DFT results

Cu4Zn2Si2Se5S3 in P1, #1 by TM (remark: doubtful: it includes the strain energy of another functional's geometry) → E_mix (ref. Cu2ZnSiS4 and Cu2ZnSiSe4, both Pmn21) 1.770 meV per atom